Calculated properties

Task: estimate the r²SCAN on r²SCAN+rVV10 geometries result for a C atom (in C2H5Al; bonded to 2 H and Al) of the adsorbed product of the step O-AlMe2* + H → O-AlMe(CH2)* + H2 (earlier: AlMe3 monomer binds at O-H and loses Me as CH4) on (101) face of alpha-cristobalite SiO₂ carrying 4.9 hydroxyls per square nanometre as single silanols (adsorbed at a surface density of 0.61 × 10¹⁴ per cm²) (remark: the product may have lower forms; less sure, as electrons probably drifted into a level that the hole pulls down).
Answer: net Bader charge of the core-ionized carbon atom, core-hole charge included -1.15 e, local spin moment of C in the presence of the core hole 0.48 μ_B and extra electrons in the adsorbate's Bader volumes with the core hole relative to the ground state (overestimate of charge transfer) 0.20